{"compound": "SiFN(CH3)2 surface species on a NbSi2(10-12) slab with silicon termination", "method": "RPBE//rev-vdW-DF2", "remark": "the same calculation in rev-vdW-DF2 missed its lab check", "formation energy referenced to gas-phase CH4, NH3, SiH4, HF and H2 [eV]": 0.66}